Calculated properties

Task: estimate the MACE-MPA-0 (machine-learned potential) result for CsPtO$_{6}$I [P312].
Answer: lowest optical phonon at the zone centre (negative if imaginary) 24.03 cm⁻¹

Q: What does DFT (LDA) give for NiAs-type TiSe [P6$_{3}$/mmc] ((11$\bar{2}$0)-plane biaxial strain: +2%)?
A: The lowest optical phonon at the zone centre (negative if imaginary) is 170.2 cm⁻¹.